Computed values

[HSE06@PBE] AlN, substitutional C impurity at the N site, 1 in every 18 substituted: calculated widest gap near the Fermi level = 3.534 eV, calculated gap between filled and empty levels = 1.296 eV, net spin moment of the cell = 1 μB, largest spin moment on one atom = 0.175 μB; vs measured: undoped AlN (P63mc): band gap 6.1 eV
[PBE] Co3Ge2(11-20) surface (space group #187), film thickness 3.9 Å: work function = 4.59 eV
[CHGNet 0.3.0 (machine-learned potential)] Cu(1 1 0) surface, film thickness 7.6 Å: surface energy = 1.13 J/m²; vs measured: Cu (Fm-3m): mean surface energy 1.7 J/m² (approximate, solid-vapour)
[LDA] Cu2ZnSnS4 (space group #82), neutral vacant Cu site (site 2 of 2), 32-atom supercell, elemental reference states: formation energy = 0.93 eV
[WC] HfTi2VO8 (space group #10), neutral Li in an interstitial position, calculated in a cell of 24 atoms: net spin moment of the cell = 3 μB, largest spin moment on one atom = 1.339 μB
[rev-vdW-DF2] Ge2SbAsTe5 (space group #156), neutral antisite Sb on the As sublattice, 36-atom supercell, elemental reference states: formation energy = -0.26 eV
[PBE] Pb6S5Se(1 0 0) surface (space group #12), film thickness 12.8 Å: surface energy = 0.27 J/m²
[PBEsol] Mg7ZnS6SeTe (space group Cm): mean distance from Zn to its 4 nearest neighbours = 2.382 Å, mean distance from Mg to its 4 nearest neighbours = 2.507 Å
[r²SCAN] YIn3N4 (space group #221), substitutional O impurity at the N site (next to 4 In and 2 Y), 1 in every 16 substituted: density of states within about 0.4 eV of the Fermi level = 0.048 states/eV per atom
[PBE] CoNiSi4 (space group #123), neutral antisite Ni on the Si sublattice, calculated in a cell of 24 atoms: density of states within about 0.4 eV of the Fermi level = 0.366 states/eV per atom
[AM05] Zr2TiSiO8 (space group #119), substitutional La impurity at the Zr site (site 1 of 2), 1 in every 6 substituted (remark: doubtful: the moment doesn't fit the electron count, so bands are partly filled on this k-mesh): net spin moment of the cell = 0.535 μB, largest spin moment on one atom = 0.055 μB
[PBEsol] HfZr3O8 (space group #121), neutral vacant Zr site (8-fold site), 24-atom supercell, elemental reference states: formation energy = 16.88 eV
[PBE] CoSn2(1 0 1) surface (space group #140), film thickness 4.1 Å: density of states within about 0.2 eV of the Fermi level = 1.025 states/eV per atom
[PBEsol] AgCuAl3(11-20) surface (space group #156), film thickness 8.4 Å: work function = 4.52 eV
[PET-OMat-S (machine-learned potential)] Ta4SiC3 (space group Pm-3m): volume = 12.7 Å³ per atom
[PBEsol] B20 MnSi(0 0 1) surface (space group #198), film thickness 9.0 Å: magnetic moment = 0.76 μB per atom
[PBEsol] cubic CaF2, neutral H in an interstitial position, Ca-rich environment, 24 atoms per supercell: formation energy = 2.50 eV
[HSE06] Os2P2NCl(0 1 0) surface (space group #7), film thickness 5.6 Å: calculated smallest direct gap = 1.253 eV
[PBEsol] MnFeNi6 (space group #123), substitutional Li impurity at the Ni site (next to 4 Mn and 8 Ni), biaxial ε∥ = -2% on (001), 4.17% Li: lattice constant a = 3.429 Å, lattice constant c = 7.162 Å, mean distance from the doped site to its 12 nearest neighbours = 2.482 Å, change in volume per atom = 0.046 %
[PBEsol] FeB-type TiSi: density of states within about 0.4 eV of the Fermi level = 0.412 states/eV per atom
[PBE] PtCuAl4 (space group #166), substitutional Ga impurity at the Al site (10-fold site), 1 in every 16 substituted (remark: doubtful: it includes the strain energy of another functional's geometry): substitution energy = 0.23 eV
[LDA] In2GaAl3N6 (space group #156), substitutional Si impurity at the Al site (site 2 of 3), 1 in every 9 substituted: calculated widest gap near the Fermi level = 0.512 eV, calculated gap between filled and empty levels = 0.000 eV
[PBEsol] Mn2FeGe (space group Ama2): density of states within about 0.2 eV of the Fermi level = 0.788 states/eV per atom, spin polarisation near the Fermi level = 9.04 %, largest spin moment on one atom = 1.617 μB
[PBE] L11 NiCu (space group #166), substitutional Li impurity at the Ni site, Li doping level: 25% (remark: doubtful): density of states within about 0.4 eV of the Fermi level = 0.759 states/eV per atom